Computed values

compound & system & functional & remark & result \\
\hline
cubic SrTiO3 (Pm-3m) with H on 1.23% of the O sites (6.2×10²⁰ cm⁻³) & periodic array of neutral dopants, at the undoped r2SCAN lattice, no spin-orbit coupling & TASK on r2SCAN geometries & not checked against measurements & Ω_cell × rms electron–dopant matrix element M_kk′ for k and k′ 0.54 Å⁻¹ apart at 0.04 eV from the band edge 7 eV Å³ \\
GaP:S (F-43m, [S] = 1.5×10²¹ cm⁻³, 6.25% of the P sublattice) & periodic array of neutral dopants, at the undoped r2SCAN lattice, no spin-orbit coupling & r2SCAN & not checked against measurements & Ω_cell × rms electron–dopant matrix element M_kk′ for k and k′ 1.15 Å⁻¹ apart at 0.03 eV from the band edge 72 eV Å³ \\
α-phase Ga₂O₃ (space group R-3c) with 3.12% of the Ga atoms replaced by In (1.3×10²¹ cm⁻³) & periodic array of neutral dopants, at the undoped r2SCAN lattice, no spin-orbit coupling & r2SCAN & not checked against measurements & Ω_cell × rms electron–dopant matrix element M_kk′ for k and k′ 0.70 Å⁻¹ apart at 1.31 eV from the band edge 11 eV Å³ \\
3C-SiC (F-43m) with Se on 6.25% of the C sites (3.0×10²¹ cm⁻³) & periodic array of neutral dopants, at the undoped r2SCAN lattice, no spin-orbit coupling & r2SCAN & not checked against measurements & Ω_cell × rms electron–dopant matrix element M_kk′ for k and k′ 1.44 Å⁻¹ apart at 0.00 eV from the band edge 150 eV Å³ \\
BP:S (F-43m, [S] = 1.3×10²¹ cm⁻³, 3.12% of the P sublattice) & periodic array of neutral dopants, at the undoped r2SCAN lattice, no spin-orbit coupling & LAK on r2SCAN geometries & not checked against measurements & Ω_cell × rms electron–dopant matrix element M_kk′ for k and k′ 0.69 Å⁻¹ apart at 0.04 eV from the band edge 9 eV Å³ \\
La-doped InGaZnO₄ (R3m, 11.1% of Zn sites substituted, 1.4×10²¹ cm⁻³) & crystal with Ga and Zn in separate layers, periodic array of neutral dopants, at the undoped r2SCAN lattice, no spin-orbit coupling & LAK on r2SCAN geometries & not checked against measurements & Ω_cell × rms electron–dopant matrix element M_kk′ for k and k′ 0.73 Å⁻¹ apart at 1.51 eV from the band edge 10 eV Å³ \\
α-phase Ga₂O₃ (space group R-3c) with 3.12% of the Ga atoms replaced by Zr (1.3×10²¹ cm⁻³) & periodic array of neutral dopants, at the undoped r2SCAN lattice, no spin-orbit coupling & r2SCAN & not checked against measurements & Ω_cell × rms electron–dopant matrix element M_kk′ for k and k′ 0.70 Å⁻¹ apart at 1.31 eV from the band edge 42 eV Å³ \\
W-doped MgZnO₂ (Pmc2₁) with 3.12% of the Mg sites replaced by W (6.6×10²⁰ cm⁻³) & ordered alloy, periodic array of neutral dopants, at the undoped r2SCAN lattice, site symmetry m, no spin-orbit coupling & TASK on r2SCAN geometries & not checked against measurements; another form is close in energy, and other methods may prefer it & Ω_cell × rms electron–dopant matrix element M_kk′ for k and k′ 0.56 Å⁻¹ apart at 0.78 eV from the band edge 140 eV Å³ \\
ZnO:Bi (P6_3mc, N_Bi = 5.9×10²⁰ cm⁻³, substitutional on 1.39% of the Zn sublattice) & periodic array of neutral dopants, at the undoped r2SCAN lattice, no spin-orbit coupling & TASK on r2SCAN geometries & not checked against measurements & Ω_cell × rms electron–dopant matrix element M_kk′ for k and k′ 0.40 Å⁻¹ apart at 0.54 eV from the band edge 140 eV Å³ \\
α-Ga2O3 (R-3c) with Sn on 6.25% of the Ga sites (2.6×10²¹ cm⁻³) & periodic array of neutral dopants, at the undoped r2SCAN lattice, no spin-orbit coupling & HSE06 on r2SCAN geometries & not checked against measurements & Ω_cell × rms electron–dopant matrix element M_kk′ for k and k′ 0.86 Å⁻¹ apart at 1.91 eV from the band edge 110 eV Å³ \\
Sb-substituted GaN (P63mc, N-site dopant fraction 2.78%, dopant concentration 1.2×10²¹ cm⁻³) & periodic array of neutral dopants, at the undoped r2SCAN lattice, no spin-orbit coupling & LAK on r2SCAN geometries & not checked against measurements & Ω_cell × rms electron–dopant matrix element M_kk′ for k and k′ 0.61 Å⁻¹ apart at 1.21 eV from the band edge 62 eV Å³ \\
cubic BN (F-43m) containing 2.7×10²¹ cm⁻³ substitutional O on N sites (3.12% site fraction) & periodic array of neutral dopants, at the undoped r2SCAN lattice, no spin-orbit coupling & r2SCAN & not checked against measurements & Ω_cell × rms electron–dopant matrix element M_kk′ for k and k′ 1.74 Å⁻¹ apart at 0.00 eV from the band edge 87 eV Å³ \\
GaSb:S (F-43m, [S] = 1.1×10²¹ cm⁻³, 6.25% of the Sb sublattice) & periodic array of neutral dopants, at the undoped r2SCAN+rVV10 lattice, no spin-orbit coupling & HSE06 on r2SCAN geometries & not checked against measurements & Ω_cell × rms electron–dopant matrix element M_kk′ for k and k′ 1.03 Å⁻¹ apart at 0.17 eV from the band edge 100 eV Å³ \\
Bi-doped diamond (Fd-3m) with [Bi] = 1.4×10²¹ cm⁻³ (0.781 at.% on C sites) & periodic array of neutral dopants, at the undoped r2SCAN lattice, no spin-orbit coupling & HSE06 on r2SCAN geometries & not checked against measurements; its carriers are neither clearly free nor bound & Ω_cell × rms electron–dopant matrix element M_kk′ for k and k′ 0.88 Å⁻¹ apart at 0.00 eV from the band edge 34 eV Å³ \\
2H-MoSe₂ (P63/mmc) substitutionally doped with tungsten to 6.7×10²⁰ cm⁻³ (4.17% of the molybdenum sites) & bulk layered crystal, periodic array of neutral dopants, at the undoped r2SCAN+rVV10 lattice, no spin-orbit coupling & r2SCAN on r2SCAN+rVV10 geometries & not checked against measurements & Ω_cell × rms electron–dopant matrix element M_kk′ for k and k′ 0.63 Å⁻¹ apart at 0.01 eV from the band edge 6 eV Å³ \\
Ti-doped 4H-SiC (P6₃mc, 1.56% of Si sites substituted, 7.6×10²⁰ cm⁻³) & periodic array of neutral dopants, site beside 4 C (quasi-cubic), at the undoped r2SCAN lattice, site symmetry 3m, no spin-orbit coupling & r2SCAN & not checked against measurements; another form is close in energy, and other methods may prefer it & Ω_cell × rms electron–dopant matrix element M_kk′ for k and k′ 1.18 Å⁻¹ apart at 0.00 eV from the band edge 38 eV Å³ \\
rutile GeO₂:Hf (P42/mnm) with Hf_Ge on 4.17% of Ge sites, 1.5×10²¹ cm⁻³ & periodic array of neutral dopants, at the undoped r2SCAN lattice, no spin-orbit coupling & LAK on r2SCAN geometries & not checked against measurements & Ω_cell × rms electron–dopant matrix element M_kk′ for k and k′ 0.73 Å⁻¹ apart at 1.54 eV from the band edge 30 eV Å³ \\
Si-substituted GaSb (F-43m, 3.12% Si occupancy on the Ga site, 5.5×10²⁰ cm⁻³) & periodic array of neutral dopants, at the undoped r2SCAN+rVV10 lattice, no spin-orbit coupling & TASK on r2SCAN geometries & not checked against measurements & Ω_cell × rms electron–dopant matrix element M_kk′ for k and k′ 0.89 Å⁻¹ apart at 0.14 eV from the band edge 89 eV Å³ \\
heavily F-doped In₂O₃ (Ia-3) with 1.04% substitution on the O sublattice (4.8×10²⁰ cm⁻³) & periodic array of neutral dopants, at the undoped r2SCAN lattice, no spin-orbit coupling & TASK on r2SCAN geometries & not checked against measurements & Ω_cell × rms electron–dopant matrix element M_kk′ for k and k′ 0.54 Å⁻¹ apart at 0.99 eV from the band edge 49 eV Å³ \\
P-substituted GaN (P63mc, N-site dopant fraction 2.78%, dopant concentration 1.2×10²¹ cm⁻³) & periodic array of neutral dopants, at the undoped r2SCAN lattice, no spin-orbit coupling & LAK on r2SCAN geometries & not checked against measurements & Ω_cell × rms electron–dopant matrix element M_kk′ for k and k′ 0.61 Å⁻¹ apart at 1.21 eV from the band edge 23 eV Å³ \\
Cl-doped anatase TiO₂ (I41/amd) with 3.12% of the O sites substituted (1.8×10²¹ cm⁻³) & periodic array of neutral dopants, at the undoped r2SCAN lattice, site symmetry m, no spin-orbit coupling & r2SCAN & not checked against measurements & Ω_cell × rms electron–dopant matrix element M_kk′ for k and k′ 0.66 Å⁻¹ apart at 0.12 eV from the band edge 29 eV Å³ \\
ZnTe (F-43m) with Al on 1.56% of the Zn sites (2.8×10²⁰ cm⁻³) & periodic array of neutral dopants, at the undoped r2SCAN+rVV10 lattice, no spin-orbit coupling & TASK on r2SCAN geometries & not checked against measurements & Ω_cell × rms electron–dopant matrix element M_kk′ for k and k′ 0.90 Å⁻¹ apart at 0.42 eV from the band edge 96 eV Å³ \\
InP (F-43m) with Al on 1.56% of the In sites (3.1×10²⁰ cm⁻³) & periodic array of neutral dopants, at the undoped r2SCAN+rVV10 lattice, no spin-orbit coupling & TASK on r2SCAN geometries & not checked against measurements & Ω_cell × rms electron–dopant matrix element M_kk′ for k and k′ 0.93 Å⁻¹ apart at 0.88 eV from the band edge 26 eV Å³ \\
2H-WSe₂ (space group P63/mmc) doped with 2.0×10²¹ cm⁻³ oxygen occupying 6.25% of the selenium sites & bulk layered crystal, periodic array of neutral dopants, at the undoped r2SCAN+rVV10 lattice, no spin-orbit coupling & TASK on r2SCAN+rVV10 geometries & not checked against measurements & Ω_cell × rms electron–dopant matrix element M_kk′ for k and k′ 1.10 Å⁻¹ apart at 0.03 eV from the band edge 30 eV Å³ \\